Ta2TiO7 (space group Cm, no. 8) was studied in r²SCAN, where its magnetic moment per atom equals 0.00 μB/atom.
Within r²SCAN, Pd2Te (space group P4/nmm, no. 129) is found to have a magnetic moment per atom of 0.00 μB/atom.